Computed values

crystal & space group & system & method & density of states within about 0.4 eV of the Fermi level [states/eV per atom] & energy relative to the unstrained cell [meV/atom] & uniaxial stress, positive in tension [GPa] \\
\hline
MoPt2Si3 & Pmc2_1, no. 26 & -1.5% uniaxial deformation along [001] & GGA-PBEsol & 0.203 & 3.503 & -5.052 \\